DFT results

crystal, case, method, remark, result
clean Ru(0001), "reaction Ta(NMe2)5 → Ta(NMe2)4* + NMe2* (Ta(NMe2)5 = pentakis(dimethylamido)tantalum) at a full inhibitor layer of acetylacetone (enol) (bound by Hacac → C5H7O2* + ½ H2; 2.5 per nm²), less one molecule per cell,, lateral cell area: 1.57 nm²", r2SCAN+rVV10, "not checked against measurements; a product has no bond to the surface, and might desorb", "final-state energy with products adsorbed, relative to reactants at infinite separation 0.15 eV"
hydroxylated low-cristobalite SiO₂(101) with 4.9 non-geminal silanols per nm², "etch step (*CH2)2(*O)SiF + H(g) → (*CH2)(*O)SiF• + *CH3 (H• breaking the Si-C back bond, from the C side; CH2 in place of two of the site's O neighbours), lateral cell area of 1.63 nm²", ωB97M-V//r2SCAN+rVV10 with a CCSD(T) cluster correction, not checked against measurements; the product probably lies well above its usual form, ΔE_rxn (separated reactants → product) -0.10 eV
"otherwise H-covered Si(001)-2×1, with one Ge atom just under the site", "reaction Cl* + H* → HCl(g) (recombinative desorption) at the two atoms of one dimer (Si-Cl and Si-H), 2.36 nm² cell", ωB97M-V//r2SCAN+rVV10, not checked against measurements, E_rxn to fully separated products 3.17 eV
*SiF₃ → *SiF₂ + *F on CoSi₂(111) (Si-terminated), -, optB88-vdW//rev-vdW-DF2, not checked against measurements, "reaction energy E_rxn, non-interacting separate adsorbates 0.57 eV"
NH₃* → NH₂* + H* on Hf/N-terminated HfN(100), -, r2SCAN+rVV10//rev-vdW-DF2, not checked against measurements; the program warned about an electronic state, "reaction energy E_rxn, non-interacting separate adsorbates -0.74 eV"
*CH₃C(CH)OH → *CH₂C(CH)OH + *H over Rh(111), -, rev-vdW-DF2, not checked against measurements, "reaction energy E_rxn, non-interacting separate adsorbates -0.16 eV"
SiH₃CH₃* decomposition to SiH₂CH₃* + H* on the Si termination of C49-TiSi₂(021) in the a < c < b cell setting, -, RPBE//rev-vdW-DF2, not checked against measurements, "reaction energy E_rxn, non-interacting separate adsorbates -1.01 eV"
amorphous TiO₂ surface with an OH density of 4.1 nm⁻², "reaction O-H* + Ru(tmm)(CO)3 → O-Ru(CO)3(tmm·H)* (Ru(tmm)(CO)3 = tricarbonyl(trimethylenemethane)ruthenium) at a full inhibitor layer of aniline (bound by aniline + OH* → C6H6N* + H2O; 2.7 per nm²), less one molecule per cell,, lateral cell area: 1.46 nm²", optB88-vdW//r2SCAN+rVV10, not checked against measurements; one patch of a glass that a learned potential made, "final-state energy with products adsorbed, relative to reactants at infinite separation -1.15 eV"